DFT results

At the linear response in r2SCAN level, Ca₂LaRh (space group Pnma) (spin-orbit: if heavy) shows an electron-phonon mass enhancement parameter λ at the r2SCAN level, after any spin-orbit coupling correction of 0.31. According to linear response in r2SCAN, Ti₂Ge₃Si (space group Amm2) (spin-orbit: if heavy) has an electron-phonon mass enhancement parameter λ at the r2SCAN level, after any spin-orbit coupling correction of 0.19. According to linear response in r2SCAN, Tb₂Ni₂In (space group Cmmm) has an electron-phonon mass enhancement parameter λ at the r2SCAN level, after any spin-orbit coupling correction of 0.31. According to linear response in r2SCAN, SrCu₄Si₃ (space group P4/mmm) (spin-orbit: if heavy) has an electron-phonon mass enhancement parameter λ at the r2SCAN level, after any spin-orbit coupling correction of 0.37.